{"compound": "titanium at a Σ7 (321)[-111] symmetrical tilt grain boundary in body-centered cubic molybdenum", "system": "substituting for Mo, 1.08 solute atoms per nm²", "method": "r²SCAN + Landauer transport", "remark": "this method missed its lab check on pure metals' clean boundaries; the solute hardly binds there; the solute's site lies off the boundary plane; may not be converged", "ΔRA relative to the clean boundary [fΩ m²]": 0.050, "RA product [fΩ m²]": 0.816, "mean electron reflection probability [%]": 49.3, "Landauer conductance per unit cross-sectional area [×10¹⁵ S/m²]": 0.6041}
{"compound": "interstitial nitrogen impurity in an asymmetric Σ75 coincidence boundary of fcc copper, (3 -4 0)/(2 -11 10), 52.2°", "system": "site ranked 82 of 90 from the most stable by a learned potential, 1.04 solute atoms per nm²", "method": "r²SCAN + Landauer transport", "remark": "this method missed its lab check on pure metals' clean boundaries", "ΔRA relative to the clean boundary [fΩ m²]": 0.138, "RA product [fΩ m²]": 0.334, "mean electron reflection probability [%]": 28.1, "Landauer conductance per unit cross-sectional area [×10¹⁵ S/m²]": 0.8404}
{"compound": "Ti at the (10-12)[1-210] symmetric tilt boundary in hexagonal close-packed Ru", "system": "substituting for Ru, 5.84 solute atoms per nm²", "method": "LAK + Landauer transport", "remark": "the same calculation in r2SCAN missed its lab check on pure metals' clean boundaries; may not be converged", "ΔRA relative to the clean boundary [fΩ m²]": 0.125, "RA product [fΩ m²]": 0.675, "mean electron reflection probability [%]": 54.1, "Landauer conductance per unit cross-sectional area [×10¹⁵ S/m²]": 0.8017}